With SevenNet-l3i5+D3(BJ) (machine-learned potential), we obtain for Ga2SnSi3O11 (space group P1) (remark: without LO-TO splitting) a top zone-centre optical mode of 1077 cm⁻¹.